an N dangling bond (backed by two Ga and one Al) with Se in place of the N near the interface of SiO2 on the polar faces of Al0.25Ga0.75N, 1.1 Å into the Al0.25Ga0.75N from interface 2, the N face, (000-1), of Al0.25Ga0.75N against SiO2 / r2SCAN meta-GGA (remark: one site in one model; shallow levels aren't counted; a charge that is stable in HSE06 wasn't tried in r2SCAN) / charge state stable throughout the band gap of Al0.25Ga0.75N: 0.00 e